According to r²SCAN, Hf$_2$AlN (space group No. 160) (on the lattice of Hf2InN) has a mean nearest-neighbour (NN) spacing of 2.454 angstrom and a mean Al-site bond distance (CN = 12) of 3.135 angstrom.
According to r²SCAN, MnCoHfSi2 (space group I-4m2) (remark: without LO-TO splitting) has a maximum zone-center phonon frequency (no LO-TO splitting) of 483 cm^-1.
According to HSE06, Sc$_4$InC$_2$Pb (space group No. 187) has a B$_0$ of 95 GPa.
According to evGW@r²SCAN, Cd4SSe2Te (space group Amm2) (at 4 GPa) has a computed smallest direct gap of 1.355 eV.
At the HSE06 level, Ba4Zr3S10 (space group I4/mmm) (+1.5% uniaxial strain along [110]) shows a computed bandgap of 1.17 eV.
According to LDA, Mg$_8$SeTe$_7$ (space group No. 25) has an electron effective mass m* of 0.18 m0.
According to WC, Zn$_3$Hg$_3$S$_5$Se (space group No. 1) has an electron effective mass m* of 0.08 m0.
According to r²SCAN, Y$_2$NiPdAs$_2$ (space group No. 26) has a cell parameter a of 4.148 angstrom, a b-axis length of 7.235 angstrom, a unit-cell edge length c of 7.647 angstrom, a ρ of 7.132 g/cm3, a mean nearest-neighbour (NN) spacing of 2.575 angstrom and a distance from nickel to the closest atom in its first coordination shell of 2.325 angstrom.